Relaxed structures from a DFT study of NiHCl adsorbed on Al-terminated Ni2Al3(10-11)

They can include metastable forms and reference structures, such as a clean host or a free molecule. Learned potentials proposed many of the starting structures, and made any amorphous part.

A slab (Al60ClHNi31), relaxed in rev-vdW-DF2 with the first 50 atoms held:
93
Lattice="11.7163 0 0 -5.5533 10.3166 0 0 0 25" pbc="T T F"
Al 5.361 1.13 6
Al 1.908 3.193 6
Al -1.546 5.256 6
Al 6.716 7.32 6
Al 3.262 9.383 6
Al 2.685 0.572 6.107
Al 8.154 1.882 6.054
Al -0.769 2.635 6.107
Al 4.7 3.946 6.054
Al 7.493 4.698 6.107
Al 1.246 6.009 6.054
Al 4.039 6.762 6.107
Al -2.208 8.072 6.054
Al 0.585 8.825 6.107
Al 6.055 10.136 6.054
Ni 9.837 0.777 7.418
Ni 6.383 2.841 7.418
Ni 2.929 4.904 7.418
Ni -0.524 6.967 7.418
Ni -3.978 9.031 7.418
Ni 7.162 0.221 7.528
Ni 3.708 2.284 7.528
Ni 0.254 4.348 7.528
Ni -3.2 6.411 7.528
Ni 5.063 8.474 7.528
Al 2.598 0.427 8.839
Al -0.856 2.49 8.839
Al 7.407 4.553 8.839
Al 3.953 6.617 8.839
Al 0.499 8.68 8.839
Al 5.391 1.179 8.892
Al 8.184 1.932 8.946
Al 1.937 3.243 8.892
Al 4.73 3.995 8.946
Al -1.517 5.306 8.892
Al 1.276 6.059 8.946
Al 6.746 7.369 8.892
Al -2.178 8.122 8.946
Al 3.292 9.433 8.892
Al 6.085 10.185 8.946
Ni 7.074 0.074 10.257
Ni 3.62 2.138 10.257
Ni 0.166 4.201 10.257
Ni -3.287 6.264 10.257
Ni 4.975 8.328 10.257
Ni 0.945 1.582 10.366
Ni 9.207 3.645 10.366
Ni 5.753 5.708 10.366
Ni 2.299 7.771 10.366
Ni -1.155 9.835 10.366
Al 8.103 1.794 11.637
Al 4.658 3.869 11.641
Al -2.255 7.998 11.641
Al 6.002 10.048 11.637
Al 2.606 0.445 11.707
Al 1.994 3.285 11.738
Al 7.419 4.569 11.707
Al -1.506 5.376 11.738
Al 1.188 5.91 11.694
Al 3.968 6.635 11.704
Al 0.508 8.702 11.704
Al 5.413 1.219 11.776
Al -0.819 2.552 11.769
Al 6.77 7.407 11.776
Al 3.313 9.468 11.765
Ni 0.814 1.385 13.184
Ni 9.097 3.436 13.184
Ni 5.666 5.517 13.202
Ni 2.195 7.597 13.211
Ni -1.281 9.668 13.202
Ni 9.875 0.841 13.264
Ni 6.407 2.937 13.276
Ni 2.97 5.027 13.253
Ni -0.435 7.061 13.253
Ni -3.904 9.097 13.276
Al 2.698 0.709 14.441
Al 7.965 1.611 14.41
Al 1.723 3.291 14.379
Al 4.457 3.668 14.402
Al 7.607 4.775 14.441
Al -1.373 5.141 14.379
Al -2.336 7.727 14.402
Al 5.905 9.841 14.41
Al 5.319 1.132 14.482
Al 4.108 6.823 14.453
Al 6.738 7.283 14.482
Al 0.607 8.914 14.453
Al 3.249 9.362 14.467
Al -0.854 2.493 14.679
Al 1.209 5.947 14.7
Ni 0.132 4.144 15.922
H -0.67 2.802 16.432
Cl 1.184 5.906 17.021

A slab (Al60ClHNi31), relaxed in rev-vdW-DF2 with the first 50 atoms held:
93
Lattice="11.7163 0 0 -5.5533 10.3166 0 0 0 25" pbc="T T F"
Al 5.361 1.13 6
Al 1.908 3.193 6
Al -1.546 5.256 6
Al 6.716 7.32 6
Al 3.262 9.383 6
Al 2.685 0.572 6.107
Al 8.154 1.882 6.054
Al -0.769 2.635 6.107
Al 4.7 3.946 6.054
Al 7.493 4.698 6.107
Al 1.246 6.009 6.054
Al 4.039 6.762 6.107
Al -2.208 8.072 6.054
Al 0.585 8.825 6.107
Al 6.055 10.136 6.054
Ni 9.837 0.777 7.418
Ni 6.383 2.841 7.418
Ni 2.929 4.904 7.418
Ni -0.524 6.967 7.418
Ni -3.978 9.031 7.418
Ni 7.162 0.221 7.528
Ni 3.708 2.284 7.528
Ni 0.254 4.348 7.528
Ni -3.2 6.411 7.528
Ni 5.063 8.474 7.528
Al 2.598 0.427 8.839
Al -0.856 2.49 8.839
Al 7.407 4.553 8.839
Al 3.953 6.617 8.839
Al 0.499 8.68 8.839
Al 5.391 1.179 8.892
Al 8.184 1.932 8.946
Al 1.937 3.243 8.892
Al 4.73 3.995 8.946
Al -1.517 5.306 8.892
Al 1.276 6.059 8.946
Al 6.746 7.369 8.892
Al -2.178 8.122 8.946
Al 3.292 9.433 8.892
Al 6.085 10.185 8.946
Ni 7.074 0.074 10.257
Ni 3.62 2.138 10.257
Ni 0.166 4.201 10.257
Ni -3.287 6.264 10.257
Ni 4.975 8.328 10.257
Ni 0.945 1.582 10.366
Ni 9.207 3.645 10.366
Ni 5.753 5.708 10.366
Ni 2.299 7.771 10.366
Ni -1.155 9.835 10.366
Al 4.664 3.849 11.648
Al 1.192 5.92 11.633
Al -2.262 7.985 11.641
Al 5.988 10.059 11.633
Al 2.6 0.438 11.692
Al 8.094 1.779 11.684
Al -0.844 2.506 11.696
Al 7.411 4.568 11.709
Al 3.96 6.622 11.688
Al 0.522 8.715 11.732
Al 5.41 1.214 11.81
Al 1.967 3.282 11.765
Al -1.495 5.348 11.763
Al 6.764 7.414 11.761
Al 3.316 9.456 11.811
Ni 9.884 0.887 13.238
Ni 0.848 1.397 13.178
Ni 9.11 3.482 13.175
Ni 5.635 5.551 13.187
Ni 2.186 7.571 13.15
Ni -1.264 9.655 13.171
Ni 6.456 2.91 13.291
Ni 2.996 4.978 13.263
Ni -0.482 7.043 13.271
Ni -3.958 9.118 13.26
Al 2.727 0.615 14.434
Al -0.712 2.692 14.448
Al 4.583 3.695 14.428
Al 1.099 5.732 14.408
Al 4.061 6.883 14.429
Al -2.368 7.839 14.42
Al 5.839 9.873 14.4
Al 1.937 3.154 14.461
Al 7.511 4.758 14.466
Al -1.567 5.244 14.464
Al 6.7 7.31 14.46
Al 0.59 8.807 14.522
Al 3.161 9.427 14.549
Al 5.366 1.1 14.597
Al 8.14 1.801 14.625
Ni 7.021 0.146 15.923
H 5.578 0.762 16.338
Cl 8.32 1.871 16.909

A slab (Al60ClHNi31), relaxed in rev-vdW-DF2 with the first 50 atoms held:
93
Lattice="11.7163 0 0 -5.5533 10.3166 0 0 0 25" pbc="T T F"
Al 5.361 1.13 6
Al 1.908 3.193 6
Al -1.546 5.256 6
Al 6.716 7.32 6
Al 3.262 9.383 6
Al 2.685 0.572 6.107
Al 8.154 1.882 6.054
Al -0.769 2.635 6.107
Al 4.7 3.946 6.054
Al 7.493 4.698 6.107
Al 1.246 6.009 6.054
Al 4.039 6.762 6.107
Al -2.208 8.072 6.054
Al 0.585 8.825 6.107
Al 6.055 10.136 6.054
Ni 9.837 0.777 7.418
Ni 6.383 2.841 7.418
Ni 2.929 4.904 7.418
Ni -0.524 6.967 7.418
Ni -3.978 9.031 7.418
Ni 7.162 0.221 7.528
Ni 3.708 2.284 7.528
Ni 0.254 4.348 7.528
Ni -3.2 6.411 7.528
Ni 5.063 8.474 7.528
Al 2.598 0.427 8.839
Al -0.856 2.49 8.839
Al 7.407 4.553 8.839
Al 3.953 6.617 8.839
Al 0.499 8.68 8.839
Al 5.391 1.179 8.892
Al 8.184 1.932 8.946
Al 1.937 3.243 8.892
Al 4.73 3.995 8.946
Al -1.517 5.306 8.892
Al 1.276 6.059 8.946
Al 6.746 7.369 8.892
Al -2.178 8.122 8.946
Al 3.292 9.433 8.892
Al 6.085 10.185 8.946
Ni 7.074 0.074 10.257
Ni 3.62 2.138 10.257
Ni 0.166 4.201 10.257
Ni -3.287 6.264 10.257
Ni 4.975 8.328 10.257
Ni 0.945 1.582 10.366
Ni 9.207 3.645 10.366
Ni 5.753 5.708 10.366
Ni 2.299 7.771 10.366
Ni -1.155 9.835 10.366
Al 1.206 5.926 11.639
Al 6.003 10.06 11.639
Al 2.614 0.459 11.72
Al 8.076 1.787 11.702
Al -0.847 2.495 11.697
Al 4.652 3.837 11.693
Al 7.424 4.587 11.725
Al 3.956 6.622 11.695
Al -2.258 7.988 11.654
Al 0.519 8.71 11.719
Al 5.415 1.224 11.763
Al 1.957 3.292 11.762
Al -1.479 5.349 11.755
Al 6.764 7.421 11.757
Al 3.327 9.472 11.767
Ni 9.126 3.485 13.148
Ni 0.829 1.383 13.2
Ni 6.428 2.935 13.193
Ni 5.65 5.553 13.173
Ni 2.181 7.578 13.198
Ni -1.254 9.668 13.192
Ni 9.862 0.892 13.315
Ni 3.021 4.978 13.302
Ni -0.464 7.049 13.269
Ni -3.931 9.117 13.266
Al -0.673 2.771 14.424
Al 2.008 3.119 14.445
Al -1.623 5.28 14.442
Al 1.071 5.669 14.401
Al 4.118 6.918 14.418
Al 6.784 7.253 14.445
Al 5.843 9.807 14.399
Al 2.724 0.603 14.489
Al 5.37 1.157 14.459
Al 7.481 4.644 14.549
Al -2.326 7.867 14.453
Al 0.593 8.875 14.491
Al 3.149 9.438 14.457
Al 8.149 1.813 14.692
Al 4.632 3.882 14.692
Ni 6.452 2.818 15.827
H 7.884 2.323 16.408
Cl 5.009 4.172 16.978

A slab (Al60ClHNi31), relaxed in rev-vdW-DF2 with the first 50 atoms held:
93
Lattice="11.7163 0 0 -5.5533 10.3166 0 0 0 25" pbc="T T F"
Al 5.361 1.13 6
Al 1.908 3.193 6
Al -1.546 5.256 6
Al 6.716 7.32 6
Al 3.262 9.383 6
Al 2.685 0.572 6.107
Al 8.154 1.882 6.054
Al -0.769 2.635 6.107
Al 4.7 3.946 6.054
Al 7.493 4.698 6.107
Al 1.246 6.009 6.054
Al 4.039 6.762 6.107
Al -2.208 8.072 6.054
Al 0.585 8.825 6.107
Al 6.055 10.136 6.054
Ni 9.837 0.777 7.418
Ni 6.383 2.841 7.418
Ni 2.929 4.904 7.418
Ni -0.524 6.967 7.418
Ni -3.978 9.031 7.418
Ni 7.162 0.221 7.528
Ni 3.708 2.284 7.528
Ni 0.254 4.348 7.528
Ni -3.2 6.411 7.528
Ni 5.063 8.474 7.528
Al 2.598 0.427 8.839
Al -0.856 2.49 8.839
Al 7.407 4.553 8.839
Al 3.953 6.617 8.839
Al 0.499 8.68 8.839
Al 5.391 1.179 8.892
Al 8.184 1.932 8.946
Al 1.937 3.243 8.892
Al 4.73 3.995 8.946
Al -1.517 5.306 8.892
Al 1.276 6.059 8.946
Al 6.746 7.369 8.892
Al -2.178 8.122 8.946
Al 3.292 9.433 8.892
Al 6.085 10.185 8.946
Ni 7.074 0.074 10.257
Ni 3.62 2.138 10.257
Ni 0.166 4.201 10.257
Ni -3.287 6.264 10.257
Ni 4.975 8.328 10.257
Ni 0.945 1.582 10.366
Ni 9.207 3.645 10.366
Ni 5.753 5.708 10.366
Ni 2.299 7.771 10.366
Ni -1.155 9.835 10.366
Al 8.102 1.797 11.645
Al 4.651 3.856 11.631
Al 1.184 5.932 11.644
Al 6.015 10.043 11.632
Al 2.611 0.446 11.696
Al -0.85 2.495 11.689
Al 7.434 4.6 11.746
Al 3.958 6.631 11.689
Al -2.268 7.969 11.693
Al 0.508 8.692 11.715
Al 5.415 1.217 11.767
Al 1.96 3.286 11.766
Al -1.488 5.34 11.797
Al 6.757 7.407 11.797
Al 3.32 9.472 11.76
Ni 5.63 5.511 13.15
Ni 0.832 1.405 13.17
Ni 9.103 3.467 13.191
Ni 2.97 4.999 13.25
Ni 2.216 7.592 13.187
Ni -3.906 9.127 13.229
Ni -1.256 9.667 13.199
Ni 9.904 0.836 13.261
Ni 6.431 2.914 13.274
Ni -0.497 7.058 13.292
Al 2.708 0.66 14.448
Al 8.027 1.631 14.428
Al -0.742 2.692 14.42
Al 4.519 3.679 14.403
Al 1.081 5.774 14.418
Al 4.13 6.829 14.433
Al 5.933 9.827 14.406
Al 5.368 1.104 14.468
Al 1.852 3.208 14.464
Al 6.797 7.258 14.521
Al 0.63 8.86 14.474
Al 3.262 9.363 14.458
Al 7.463 4.696 14.551
Al -1.578 5.254 14.578
Al -2.282 8.004 14.636
Ni -3.227 6.336 15.923
H -2.517 7.782 16.353
Cl -1.683 4.959 16.94

A slab (Al60ClHNi31), relaxed in rev-vdW-DF2 with the first 50 atoms held:
93
Lattice="11.7163 0 0 -5.5533 10.3166 0 0 0 25" pbc="T T F"
Al 5.361 1.13 6
Al 1.908 3.193 6
Al -1.546 5.256 6
Al 6.716 7.32 6
Al 3.262 9.383 6
Al 2.685 0.572 6.107
Al 8.154 1.882 6.054
Al -0.769 2.635 6.107
Al 4.7 3.946 6.054
Al 7.493 4.698 6.107
Al 1.246 6.009 6.054
Al 4.039 6.762 6.107
Al -2.208 8.072 6.054
Al 0.585 8.825 6.107
Al 6.055 10.136 6.054
Ni 9.837 0.777 7.418
Ni 6.383 2.841 7.418
Ni 2.929 4.904 7.418
Ni -0.524 6.967 7.418
Ni -3.978 9.031 7.418
Ni 7.162 0.221 7.528
Ni 3.708 2.284 7.528
Ni 0.254 4.348 7.528
Ni -3.2 6.411 7.528
Ni 5.063 8.474 7.528
Al 2.598 0.427 8.839
Al -0.856 2.49 8.839
Al 7.407 4.553 8.839
Al 3.953 6.617 8.839
Al 0.499 8.68 8.839
Al 5.391 1.179 8.892
Al 8.184 1.932 8.946
Al 1.937 3.243 8.892
Al 4.73 3.995 8.946
Al -1.517 5.306 8.892
Al 1.276 6.059 8.946
Al 6.746 7.369 8.892
Al -2.178 8.122 8.946
Al 3.292 9.433 8.892
Al 6.085 10.185 8.946
Ni 7.074 0.074 10.257
Ni 3.62 2.138 10.257
Ni 0.166 4.201 10.257
Ni -3.287 6.264 10.257
Ni 4.975 8.328 10.257
Ni 0.945 1.582 10.366
Ni 9.207 3.645 10.366
Ni 5.753 5.708 10.366
Ni 2.299 7.771 10.366
Ni -1.155 9.835 10.366
Al 1.208 5.92 11.631
Al 5.992 10.066 11.639
Al 2.612 0.454 11.709
Al 8.087 1.786 11.694
Al -0.853 2.511 11.712
Al 4.66 3.837 11.683
Al 7.431 4.593 11.733
Al 3.966 6.629 11.701
Al 6.767 7.435 11.733
Al -2.254 7.988 11.651
Al 0.518 8.706 11.714
Al 5.412 1.22 11.779
Al 1.961 3.286 11.764
Al -1.474 5.345 11.756
Al 3.322 9.468 11.761
Ni 0.826 1.397 13.192
Ni 6.455 2.923 13.193
Ni 9.093 3.487 13.212
Ni 5.665 5.557 13.166
Ni 2.189 7.562 13.175
Ni -1.265 9.649 13.217
Ni 9.864 0.874 13.291
Ni 3.009 4.968 13.288
Ni -0.464 7.052 13.255
Ni -3.935 9.133 13.251
Al -0.702 2.743 14.448
Al -1.601 5.274 14.439
Al 1.073 5.691 14.393
Al 4.092 6.853 14.441
Al 6.727 7.31 14.404
Al -2.369 7.811 14.432
Al 3.19 9.388 14.447
Al 5.865 9.856 14.412
Al 2.715 0.62 14.47
Al 5.368 1.105 14.495
Al 1.967 3.141 14.463
Al 4.634 3.769 14.55
Al 0.626 8.864 14.476
Al 8.105 1.728 14.638
Al 7.452 4.702 14.611
Ni 6.416 2.789 15.812
H 7.744 1.948 16.327
Cl 6.962 4.724 16.903
